According to MACE-MPA-0 (machine-learned potential), BaCuAs (I41md) has an elastic constant C44 of 28.95 GPa, a Poisson's ratio (Hill average) of 0.233, a longitudinal speed of sound in a polycrystal of 3.757 km/s, a transverse speed of sound in a polycrystal of 2.216 km/s and an elastic Debye temperature of 247.7 K.
According to rVV10, C10H6Br2AgI4N2 (P-1) (on the lattice of C10H6Br2CuI4N2) (remark: doubtful: a missing or small moment may come from starting with too little spin, or none) has a density of states within about 0.4 eV of the Fermi level of 0.119 states/eV per atom.